First-principles data

Compound; Symmetry; System; Functional; Remark; Result
the gas-phase dissociative ionization e⁻ + InCl(NMe2)2 → InCl(NMe2) + NMe2⁺ (rearranged) + 2 e⁻; -; -; PBE0-D3(BJ)//ωB97X-D3(BJ); not checked against measurements; thermochemical threshold energy at 0 K 7.88 eV
Hf_Co defect 3.8 Å beneath the Co/Si-terminated (110) surface of CoSi2; -; off-site relaxation of Hf; BEEF-vdW on rescaled rev-vdW-DF2 geometries; the same calculation in rev-vdW-DF2 missed its lab check on pure metals; substitution energy (Hf taken from solid Hf, Co returned to ferromagnetic solid Co) 2.17 eV
orthorhombic MgZnO2 (Pmc2₁) doped with Mo at 3.12% of the Mg sites, i.e. 6.6×10²⁰ Mo per cm³; -; ordered alloy, periodic array of neutral dopants, at the undoped r2SCAN lattice, site symmetry 1, no spin-orbit coupling; LAK on r2SCAN geometries; "not checked against measurements; another form is close in energy, and other methods may prefer it"; "calculated mean energy of the second-lowest majority-spin impurity band in the gap (above the valence band edge) 2.57 eV; calculated bottom of the second-lowest majority-spin impurity band in the gap (above the valence band edge) 2.53 eV; calculated top of the second-lowest majority-spin impurity band in the gap (above the valence band edge) 2.57 eV; filling of the second-lowest majority-spin impurity band in the gap 100 %; share on Mo of the second-lowest majority-spin impurity band in the gap 69 %; share on Mo's neighbors of the second-lowest majority-spin impurity band in the gap 22 %"
reaction Ru(C6H6)(chd)* → Ru(cyclo[CH2CHCHCHCHCH])(C6H6)* + H* on Ru(10-15) precovered with 5.9 NH per nm²; -; 1.69 nm² cell, chd: 1,3-cyclohexadiene; r2SCAN+rVV10//rev-vdW-DF2; "the same calculation in rev-vdW-DF2 missed its lab check on clean surfaces' barriers; the barrier may be far too high, as the path may not begin at the reactant's lowest pose; the layer rearranges into a higher form than its reference, and a lower one may exist; the search may have missed a lower arrangement of the layer; DFT didn't follow the whole path; the clean surface's value is doubtful"; energy of the transition state less that on the clean surface, both relative to the gas 2.72 eV
zinc-blende GaAs; F-43m; Os on Ga's site, net spin 0 μB at charge +1 and 1 μB at charge 0; DD-r2SCAN; such values missed their lab check; "vertical emission energy if radiative (electron capture at charge +1) 0.44 eV; vertical photoionization energy (electron release from charge 0) 0.74 eV; vertical emission energy if radiative (hole capture at charge 0) 0.61 eV; vertical photoionization energy (hole release from charge +1) 0.91 eV"
OH-covered β-Ga2O3(010) (terminal hydroxyl density 5.8 nm⁻², bridging hydroxyl density 5.8 nm⁻²); -; "surface O atom (bonded to 2 Ga, and to Zn of the adsorbate; 1.8 Å below the adsorbate-free surface's top heavy atom; one of 2 alike) beside the adsorbed product of the step O-H* + O-ZnEt* → (O)2Zn* + C2H6 (earlier: ZnEt2 binds at O-H and loses Et as C2H6), adsorbate coverage of 0.73 per nm²"; r2SCAN+rVV10; the product may have lower forms; "shortest bond length O-Ga 1.82 Å; longest bond length O-Ga 1.88 Å; bond length O-Zn (to the adsorbate) 1.98 Å"
diamond-cubic Ge; Fd-3m; vanadium (V, which isn't a vacancy) on Ge's site, at the measured lattice, charge -1, spin 1, about Td symmetry, nucleus: Ge with 4 Ge at 2.44 to 2.45 Å, 4.02 Å from the atom with the most spin, mean of 12 alike; HSE06; -; "net spin on the atom (in its Voronoi cell) -0.001 electrons; net s spin on the atom (in its PAW sphere) 0.002 electrons; net d spin on the atom (in its PAW sphere) -0.001 electrons"
the aqueous cleavage of the Ga-O bond of Ga(OH)2(H2O)-OGa(OH)2(H2O) (a cluster model of Ga2O3) by acid hydrolysis with H3O⁺; -; 3 further explicit waters, etchant at 1 mol/L, hydrolysis; ωB97M-V/C-PCM//B3LYP-D4; "this method missed its lab check; the metal has fewer neighbors than in many solids, so may react far more easily than its film; the metal may hold too few waters; ωB97M-V's barriers on metals are below measured ones; forms with a further bridge, which can be much lower, were left out"; "Gibbs energy barrier at 25 °C (largest rise from the reactants or any minimum reached first) 52.6 kJ/mol; log10 of the Eyring rate per bond in s⁻¹ (25 °C, 1 mol/L of etchant) 3.6"